Calculations on Ti₂MoAu₂ in Cmmm, No. 65 with DFT (r2SCAN) yield a CIELAB lightness L* of 82, an a* of -2, a b* of 4 and a chroma C* of 4. Calculations on BaCaN in P3m1, No. 156 with r²SCAN+rVV10 yield a CIELAB lightness L* of 55, an a* of 1, a b* of -5 and a chroma C* of 5. Calculations on PtAg₂Au₆ in C2/m, No. 12 with DFT (r2SCAN) yield a CIELAB lightness L* of 81, an a* of 2, a b* of 6 and a chroma C* of 7. Calculations on Zr5AlSb3 in P63/mcm with DFT (r2SCAN) yield a CIELAB lightness L* of 77, an a* of 2, a b* of 6 and a chroma C* of 7. With DFT (r2SCAN), we obtain for LaPtAs in P6₃/mmc, No. 194 a CIELAB lightness L* of 71, an a* of 6, a b* of 0.00 and a chroma C* of 6. Calculations on MoNi12Ge3 in P4/mmm with DFT (r2SCAN) yield a CIELAB lightness L* of 85, an a* of 0.00, a b* of 5 and a chroma C* of 5. With DFT (r2SCAN), we obtain for Mg₆Rh₅Au in Cmmm, No. 65 a CIELAB lightness L* of 82, an a* of 0.00, a b* of 6 and a chroma C* of 6. With DFT (r2SCAN), we obtain for Hf5Rh6Au in Immm a CIELAB lightness L* of 71, an a* of 3, a b* of 0.00 and a chroma C* of 3. With DFT (r2SCAN), we obtain for CaIr₄Si₃ in P4/mmm, No. 123 a CIELAB lightness L* of 73, an a* of 2, a b* of -7 and a chroma C* of 7. Calculations on CaYMg2 in P4/mmm with DFT (r2SCAN) yield a CIELAB lightness L* of 76, an a* of 4, a b* of 3 and a chroma C* of 5. Calculations on Sr₂Cu₆Sb₅ in I4/mmm, No. 139 with DFT (r2SCAN) yield a CIELAB lightness L* of 76, an a* of 1, a b* of 0.00 and a chroma C* of 1. Calculations on Ag₃Au₃In₂ in Pmmm, No. 47 with DFT (r2SCAN) yield a CIELAB lightness L* of 91, an a* of 0.00, a b* of 5 and a chroma C* of 5. With DFT (r2SCAN), we obtain for Nb₄InB₂P in P6̄m2, No. 187 a CIELAB lightness L* of 75, an a* of 0.00, a b* of -1 and a chroma C* of 1. With DFT (r2SCAN), we obtain for Ca₂Pt₅Si₃ in Ibam, No. 72 a CIELAB lightness L* of 78, an a* of 1, a b* of 8 and a chroma C* of 8. With DFT (r2SCAN), we obtain for Sc₂MgC in P6₃/mmc, No. 194 a CIELAB lightness L* of 72, an a* of 1, a b* of 5 and a chroma C* of 5. Calculations on Ta₄VRu₃ in P4/mmm, No. 123 with DFT (r2SCAN) yield a CIELAB lightness L* of 81, an a* of 2, a b* of 1 and a chroma C* of 2.